Computed values

gas-phase reaction W((CH3)3CN)2(N(CH3)2)2 → WH((CH3)3CN)2(N(CH3)2) + CH3NCH2; r2SCAN-D4//PBE0-D3(BJ) (remark: the same calculation in ωB97M-V missed its lab check on main-group barriers); activation enthalpy at 298 K (one step) 200.7 kJ/mol
the gas-phase reaction BiH2(nPr) → BiH + C3H8; r2SCAN-D4//PBE0-D3(BJ) (remark: not checked against measurements; the products need a change of spin); activation enthalpy at 298 K (one step) 140.0 kJ/mol
bimolecular gas-phase exchange MoOCl$_{4}$ + Al(C$_{2}$H$_{5}$)$_{3}$ → MoO(C$_{2}$H$_{5}$)Cl$_{3}$ + Al(C$_{2}$H$_{5}$)$_{2}$Cl; PBE0-D3(BJ)//ωB97X-D3(BJ) (remark: not checked against measurements); activation enthalpy at 298 K (from separated reactants, singlet path) -38.0 kJ/mol
gas-phase protolysis Rh(acac)(cod) + HCl → Rh(cod)Cl + Hacac, Hacac: acetylacetone (enol), acac: acetylacetonate, cod: 1,5-cyclooctadiene; ωB97M-V//ωB97X-D3(BJ) (remark: this method missed its lab check on activation energies; the saddle lies below the separated products); activation enthalpy at 298 K (from separated reactants, singlet path) 18.5 kJ/mol